{"compound": "HgMg2O3", "space_group": "C2/m", "method": "MACE-MPA-0+D3(BJ) (machine-learned potential)", "G_Hill [GPa]": 44.22, "Young's modulus (Voigt–Reuss–Hill average) [GPa]": 119.2, "maximum zone-centre vibrational frequency of the computational cell [1/cm]": 550.7, "ν (Hill average)": 0.347, "speed of sound (longitudinal, polycrystalline) [km/s]": 5.081, "aggregate shear-wave velocity VS [km/s]": 2.456}
{"compound": "CoPtSe4", "space_group": "P2/m", "system": "two-dimensional (2D) nanosheet, layer count 3", "method": "r2SCAN+rVV10", "average distance from each atom to its closest neighbor [Å]": 2.391, "geometric thickness (center to center of the outermost atoms) [Å]": 12.70, "average interlayer spacing [Å]": 5.045}
{"compound": "Si2Ti", "space_group": "P3212", "system": "Mn_{Ti} center, substitution level 1/9", "method": "HSE06", "electronic density of states near the Fermi level (within about 0.4 eV) [states/eV per atom]": 0.280}
{"compound": "Pt9V2Zn", "space_group": "P4/mmm", "system": "Vac_{Pt}^0 center (site 3 of 4), 48-site supercell", "method": "r2SCAN+D3(BJ)-ATM", "electronic density of states near the Fermi level (within about 0.4 eV) [states/eV per atom]": 0.762, "spin polarization near the Fermi level [%]": 36.38, "total spin moment ms of the cell [Bohr magnetons]": 7.222, "largest single-site spin moment (m_max) [Bohr magnetons]": 1.364}
{"compound": "BaPPd", "space_group": "P-6m2", "system": "V_{Ba}^0 center, 24-site supercell", "method": "r2SCAN+SOC", "remark": "doubtful", "electronic density of states near the Fermi level (within about 0.4 eV) [states/eV per atom]": 0.671}
{"compound": "Al3RhSc2Si2Y", "space_group": "Amm2", "system": "Al_{Y}^0 center, pure-element reservoirs, 36-atom supercell", "method": "SCAN+rVV10", "remark": "doubtful: it includes the strain energy of another functional's geometry", "E_form [eV]": 2.41}
{"compound": "CaCrF5", "space_group": "C2/m", "system": "Ni_{Cr} center (site 1 of 2), substitution level 1/4", "method": "HSE06", "remark": "doubtful", "calculated max. energy gap near EF [eV]": 2.814}
{"compound": "Ca5Pd4Rh(110) slab", "space_group": "P4/mmm", "system": "9.9 Å thick film", "method": "HSE06", "remark": "doubtful: it includes the strain energy of another functional's geometry", "surface energy [J/m2]": 0.80}